When TiRhCoAl in Pmmm is calculated with DFT-PBEsol, the formation energy is -0.73 eV/atom.